First-principles data

monoclinic zirconia, complex formed by Cl on the O site and C on the O site, charge -2, spin 1/2, on the O site with 4 Zr at a mean 2.21 Å and the O site with 3 Zr at a mean 2.09 Å, about C1 symmetry, nucleus: Zr with 7 O at 2.02 to 2.31 Å, 3.27 Å from the atom with the most spin / HSE06 (remark: hardly checked against measurements for such a metal; much of the isotropic part may be the PAW potential's error; the isotropic part is numerically unsure by about 3 MHz; the orbital term is left out, and may be large; the isotropic part lacks core polarization) / ⁹¹Zr Fermi contact term A_iso 4.50 MHz